DFT (PBEsol) gives a 2D form of WVS4 (ε_biax = -3% in plane) a theoretical energy gap of 0.00 eV.